DFT results

[DFT (PBEsol)] wurtzite gallium nitride, substitutional Co impurity at the Ga site, charge -1, 3 unpaired electrons: distance from Co to N (the 3 nearest N) = 1.98 Å, stretching force constant between Co and N (the 3 nearest N) = 5.8 eV/Å², distance from Co to N (the 4th nearest N) = 1.99 Å, stretching force constant between Co and N (the 4th nearest N) = 5.5 eV/Å²
[DFT (PBEsol)] wurtzite aluminum nitride (space group P6_3mc, hexagonal), substitutional Co impurity at the Al site, charge -1, 3 unpaired electrons: distance from Co to N (the 3 nearest N) = 1.99 Å, stretching force constant between Co and N (the 3 nearest N) = 5.8 eV/Å², distance from Co to N (the 4th nearest N) = 2.00 Å, stretching force constant between Co and N (the 4th nearest N) = 5.2 eV/Å²